DFT results

crystal	space group	method	remark	maximum zone-center phonon frequency (no LO-TO splitting) [1/cm]
Ag2FeGeS4	I-4, tetragonal	r2SCAN	without LO-TO splitting	367
Sr2CaP2	Cmc21, orthorhombic	r²SCAN+rVV10	without LO-TO splitting	307
Ba5Si8O21	C2/c, monoclinic	r2SCAN	has imaginary modes; without LO-TO splitting	1188
Ni19Ge12	C2, monoclinic	r2SCAN	without LO-TO splitting	326
NdAuGe	P63mc, hexagonal	r2SCAN	without LO-TO splitting	191
SrFe2O4	P21/m	r²SCAN+U	without LO-TO splitting	579
BaAg2ZrS4	I222	r²SCAN+rVV10	without LO-TO splitting	357
Zn(H2PO2)2	Pmma, orthorhombic	r²SCAN+rVV10	without LO-TO splitting	2457